Relaxed structures from a DFT study of the reaction F* + SiMe3* → SiMe3F (ligand's removal by a reducing agent's fragment; following SiMe3F → SiMe3* + F*; the grafted Si is bonded to three Co of the surface) on bare Co(0001)

They can include metastable forms and reference structures, such as a clean host or a free molecule. Learned potentials proposed many of the starting structures, and made any amorphous part.

A slab (C3Co64FH9Si, net moment 115.1 μB), relaxed in r2SCAN+rVV10 with the first 32 atoms held:
78
Lattice="9.8533 0 0 -4.9267 8.5332 0 0 0 22.5" pbc="T T F"
Co 0 1.422 6
Co 2.463 1.422 6
Co 4.927 1.422 6
Co 7.39 1.422 6
Co -1.232 3.555 6
Co 1.232 3.555 6
Co 3.695 3.555 6
Co 6.158 3.555 6
Co -2.463 5.689 6
Co 0 5.689 6
Co 2.463 5.689 6
Co 4.927 5.689 6
Co -3.695 7.822 6
Co -1.232 7.822 6
Co 1.232 7.822 6
Co 3.695 7.822 6
Co 1.232 0.711 8.001
Co 3.695 0.711 8.001
Co 6.158 0.711 8.001
Co 8.622 0.711 8.001
Co 0 2.844 8.001
Co 2.463 2.844 8.001
Co 4.927 2.844 8.001
Co 7.39 2.844 8.001
Co -1.232 4.978 8.001
Co 1.232 4.978 8.001
Co 3.695 4.978 8.001
Co 6.158 4.978 8.001
Co -2.463 7.111 8.001
Co 0 7.111 8.001
Co 2.463 7.111 8.001
Co 4.927 7.111 8.001
Co -0.01 1.42 10.046
Co 2.467 1.421 10.047
Co -1.235 3.556 10.041
Co 3.692 3.556 10.041
Co 6.156 3.568 10.049
Co 4.932 1.418 10.062
Co 7.376 1.417 10.063
Co 1.229 3.561 10.061
Co -2.472 5.69 10.097
Co -0.003 5.703 10.053
Co 2.458 5.703 10.058
Co 4.929 5.689 10.095
Co -3.697 7.825 10.089
Co -1.238 7.814 10.064
Co 1.228 7.827 10.079
Co 3.692 7.813 10.066
Co 3.687 0.706 11.965
Co 6.155 0.709 12.046
Co 8.628 0.71 11.965
Co 1.23 0.761 11.966
Co -0.008 2.843 11.98
Co 2.469 2.841 11.98
Co 7.381 2.85 11.961
Co 4.934 2.85 11.96
Co -1.192 4.952 11.955
Co 1.227 4.97 11.969
Co 3.654 4.951 11.955
Co -0.01 7.113 12.038
Co 2.469 7.111 12.044
Co 4.92 7.121 12.044
Co 6.157 4.969 12.083
Co -2.46 7.117 12.057
F -3.701 6.415 13.535
Si 1.219 7.766 14.204
H 5.396 1.601 14.749
H 2.671 5.754 14.743
H -0.449 5.906 14.701
H 3.666 7.218 14.714
H 7.16 1.473 14.809
H -1.237 7.487 14.799
C 6.227 0.945 15.014
C 2.681 6.822 14.968
C -0.306 6.95 14.987
H 6.174 0.755 16.095
H 2.548 6.937 16.052
H -0.115 6.976 16.068

A slab (C3Co64FH9Si, net moment 115.1 μB), relaxed in r2SCAN+rVV10 with the first 32 atoms held:
78
Lattice="9.8533 0 0 -4.9267 8.5332 0 0 0 22.5" pbc="T T F"
Co 0 1.422 6
Co 2.463 1.422 6
Co 4.927 1.422 6
Co 7.39 1.422 6
Co -1.232 3.555 6
Co 1.232 3.555 6
Co 3.695 3.555 6
Co 6.158 3.555 6
Co -2.463 5.689 6
Co 0 5.689 6
Co 2.463 5.689 6
Co 4.927 5.689 6
Co -3.695 7.822 6
Co -1.232 7.822 6
Co 1.232 7.822 6
Co 3.695 7.822 6
Co 1.232 0.711 8.001
Co 3.695 0.711 8.001
Co 6.158 0.711 8.001
Co 8.622 0.711 8.001
Co 0 2.844 8.001
Co 2.463 2.844 8.001
Co 4.927 2.844 8.001
Co 7.39 2.844 8.001
Co -1.232 4.978 8.001
Co 1.232 4.978 8.001
Co 3.695 4.978 8.001
Co 6.158 4.978 8.001
Co -2.463 7.111 8.001
Co 0 7.111 8.001
Co 2.463 7.111 8.001
Co 4.927 7.111 8.001
Co 0.005 1.419 10.047
Co 1.226 3.558 10.041
Co -0.011 5.687 10.047
Co 1.227 7.832 10.046
Co 3.69 7.826 10.041
Co 2.455 1.421 10.095
Co 4.913 1.43 10.066
Co 7.385 1.436 10.063
Co -1.246 3.554 10.06
Co 3.703 3.552 10.058
Co 6.157 3.557 10.079
Co -2.476 5.698 10.065
Co 2.461 5.689 10.061
Co 4.932 5.686 10.055
Co -3.696 7.829 10.097
Co -1.235 7.823 10.089
Co 3.7 0.713 12.049
Co 6.147 0.707 11.964
Co 8.625 0.717 11.959
Co -0.006 2.837 11.957
Co 4.917 2.839 12.043
Co 7.382 2.849 12.043
Co 2.455 2.895 11.956
Co -1.237 4.988 11.965
Co 1.221 4.974 11.979
Co 3.684 4.985 11.969
Co 6.161 4.986 12.04
Co 0.039 7.088 11.966
Co 2.46 7.12 11.979
Co 4.88 7.09 11.955
Co 1.219 0.718 12.082
Co -2.463 7.106 12.056
F 2.47 0.002 13.537
Si 6.159 3.578 14.205
H 4.491 1.713 14.725
H -1.26 3.073 14.747
H 3.693 3.294 14.741
H 5.357 5.942 14.708
H 7.62 1.597 14.805
H -2.731 5.857 14.788
C 7.615 2.668 15.013
C 4.622 2.768 14.971
C 6.201 5.307 14.986
H 4.786 2.839 16.055
H 7.476 2.805 16.094
H 6.14 5.13 16.068

A slab (C3Co64FH9Si, net moment 115 μB), relaxed in r2SCAN+rVV10 with the first 32 atoms held:
78
Lattice="9.8533 0 0 -4.9267 8.5332 0 0 0 22.5" pbc="T T F"
Co 0 1.422 6
Co 2.463 1.422 6
Co 4.927 1.422 6
Co 7.39 1.422 6
Co -1.232 3.555 6
Co 1.232 3.555 6
Co 3.695 3.555 6
Co 6.158 3.555 6
Co -2.463 5.689 6
Co 0 5.689 6
Co 2.463 5.689 6
Co 4.927 5.689 6
Co -3.695 7.822 6
Co -1.232 7.822 6
Co 1.232 7.822 6
Co 3.695 7.822 6
Co 1.232 0.711 8.001
Co 3.695 0.711 8.001
Co 6.158 0.711 8.001
Co 8.622 0.711 8.001
Co 0 2.844 8.001
Co 2.463 2.844 8.001
Co 4.927 2.844 8.001
Co 7.39 2.844 8.001
Co -1.232 4.978 8.001
Co 1.232 4.978 8.001
Co 3.695 4.978 8.001
Co 6.158 4.978 8.001
Co -2.463 7.111 8.001
Co 0 7.111 8.001
Co 2.463 7.111 8.001
Co 4.927 7.111 8.001
Co 7.385 1.428 10.048
Co 2.459 5.694 10.044
Co 1.228 7.824 10.047
Co 3.689 7.824 10.047
Co 0.001 1.42 10.058
Co 2.459 1.427 10.08
Co 4.916 1.421 10.059
Co -1.236 3.567 10.069
Co 1.237 3.552 10.064
Co 3.681 3.551 10.063
Co 6.153 3.567 10.069
Co -2.467 5.693 10.095
Co -0.017 5.688 10.067
Co 4.934 5.688 10.065
Co -3.693 7.825 10.075
Co -1.243 7.824 10.075
Co 1.228 0.715 12.039
Co 3.691 0.714 12.036
Co 6.147 0.72 11.968
Co 8.624 0.719 11.967
Co -0.009 2.849 11.964
Co 2.462 2.842 12.049
Co 4.931 2.849 11.964
Co 7.387 2.812 11.974
Co 1.231 4.978 11.962
Co 3.688 4.978 11.959
Co 0.028 7.132 11.959
Co 2.461 7.105 11.975
Co 4.891 7.131 11.96
Co -2.468 7.153 12.032
Co -1.19 4.959 12.061
Co 6.112 4.961 12.061
F -2.466 5.714 13.477
Si 2.457 1.359 14.21
H 0.013 0.833 14.709
H 4.918 1.014 14.755
H 1.497 3.641 14.784
H 3.264 3.707 14.757
H -3.922 7.898 14.78
H -0.869 7.997 14.751
C 0.991 0.437 14.987
C 3.972 0.524 14.993
C 2.407 3.081 15.007
H 1.113 0.573 16.07
H 3.811 0.608 16.076
H 2.431 2.893 16.088

A slab (C3Co64FH9Si, net moment 115 μB), relaxed in r2SCAN+rVV10 with the first 32 atoms held:
78
Lattice="9.8533 0 0 -4.9267 8.5332 0 0 0 22.5" pbc="T T F"
Co 0 1.422 6
Co 2.463 1.422 6
Co 4.927 1.422 6
Co 7.39 1.422 6
Co -1.232 3.556 6
Co 1.232 3.556 6
Co 3.695 3.556 6
Co 6.158 3.556 6
Co -2.463 5.689 6
Co 0 5.689 6
Co 2.463 5.689 6
Co 4.927 5.689 6
Co -3.695 7.822 6
Co -1.232 7.822 6
Co 1.232 7.822 6
Co 3.695 7.822 6
Co 1.232 0.711 8.001
Co 3.695 0.711 8.001
Co 6.158 0.711 8.001
Co 8.622 0.711 8.001
Co 0 2.844 8.001
Co 2.463 2.844 8.001
Co 4.927 2.844 8.001
Co 7.39 2.844 8.001
Co -1.232 4.978 8.001
Co 1.232 4.978 8.001
Co 3.695 4.978 8.001
Co 6.158 4.978 8.001
Co -2.463 7.111 8.001
Co 0 7.111 8.001
Co 2.463 7.111 8.001
Co 4.927 7.111 8.001
Co -0.006 1.424 10.046
Co 3.689 3.557 10.047
Co 2.456 5.695 10.045
Co 3.689 7.824 10.046
Co 2.467 1.422 10.063
Co 4.922 1.419 10.067
Co 7.377 1.42 10.06
Co -1.239 3.568 10.063
Co 1.229 3.558 10.051
Co 6.155 3.568 10.063
Co -2.469 5.693 10.093
Co -0.017 5.7 10.083
Co 4.93 5.689 10.068
Co -3.69 7.815 10.064
Co -1.238 7.819 10.094
Co 1.221 7.828 10.072
Co 1.227 0.719 11.961
Co 3.7 0.712 12.036
Co 6.142 0.718 12.039
Co 8.621 0.72 11.966
Co -0.001 2.844 11.974
Co 2.457 2.842 11.968
Co 7.391 2.811 11.958
Co 4.919 2.857 11.966
Co -1.193 4.952 12.041
Co 1.228 4.976 11.964
Co 3.684 4.98 11.967
Co 6.106 4.952 12.049
Co 0.028 7.136 12.037
Co 2.472 7.102 11.974
Co 4.891 7.133 11.966
Co -2.481 7.157 12.055
F -2.483 5.68 13.466
Si 4.953 0.042 14.188
H 7.358 0.722 14.697
H 3.172 1.782 14.726
H -0.53 6.13 14.69
H 2.493 0.148 14.795
H 6.281 2.126 14.773
H 1.216 6.431 14.795
C 3.384 0.746 14.994
C 6.356 1.055 14.973
C 0.228 6.86 14.973
H 3.579 0.712 16.074
H 6.241 0.904 16.055
H 0.125 7.036 16.052
